Q: What does RPBE give for cubic Pt₃Al (+3% [110] uniaxial strain, lateral dimensions fixed)?
A: The calculated band gap is 0.00 eV.

Q: What does PET-OMAD-S (machine-learned potential) give for Cs₂Ge₂Cl₃Br₃ (Cm) (+2.25% [001]/[010] shear strain)?
A: The energy relative to the unstrained cell is 0.273 meV/atom and the shear stress is 0.128 GPa.

Task: estimate the TPSS result for AlTaSe₄ (P6̄m2) (remark: doubtful).
Answer: density of states within about 0.4 eV of the Fermi level 0.683 states/eV per atom

Q: What does MS2 give for a nanosheet of WSSe (remark: doubtful)?
A: The electron affinity is 4.09 eV.

Q: What does PET-OMat-S+D3(BJ) (machine-learned potential) give for Ca3BiCl3 (Pm-3m)?
A: The bulk modulus is 32 GPa.

Q: What does vdW-DF2 give for a sheet of GaSe?
A: The electron affinity is 4.84 eV.

Q: What does PBEsol give for TiWCu2 (P4/mmm)?
A: The volume is 13.6 Å³/atom.

Q: What does PBEsol give for Cs2LiInCl6 (P4/mmm)?
A: The calculated band gap is 1.01 eV.